Simulation summary

When a C atom (bonded to O and Cr; one of 5 alike) of intact adsorbed Cr(CO)6 on hydroxylated m-HfO₂(1̄11) with terminal and bridging OH coverages of 2.3 and 2.3 nm⁻² (coverage 0.76 per nm²) is calculated with PBEsol ΔSCF on r2SCAN+rVV10 geometries (remark: its lab check passed, but had no case like this; a bond of the surface opens; less sure, as electrons probably drifted into a level that the hole pulls down), the C 1s BE (vs. E_vac of the adsorbate-free surface, one-point calibration to experiment) is 291.85 eV.